DFT results

At the r²SCAN shifted to the HSE06 gap + SOC level, rhombohedral ordered PbTe$_{0.5}$S$_{0.5}$ [R$\bar{3}$m] shows a refractive index at 589 nm (across c) of 5.25 and a refractive index at 589 nm (along c) of 5.51.

According to r2SCAN meta-GGA, monoclinic Ba$_{2}$PtAg [P2$_{1}$/m] has a unscreened plasma energy of free electrons of 3.34 eV, a least unscreened plasma energy over polarisations of 3.02 eV, a lowest plasmon of 5.95 eV, a plasmonic quality −ε1/ε2 at 633 nm of 0.01, a sunlight absorbed by an opaque piece of 55 % and a daylight through a 10 nm film of 43 %.

At the r2SCAN meta-GGA level, monoclinic Al$_{3}$BN$_{4}$ [Cm] shows a mean Bader basin volume (Al) of 3.6 Å³, a mean Bader basin volume (B) of 2.3 Å³ and a mean Bader basin volume (N) of 15.3 Å³.

According to r2SCAN meta-GGA, monoclinic YAg$_{3}$Sc$_{2}$Se$_{6}$ [C2/m] has a distance to the next valence band of 0.00 eV.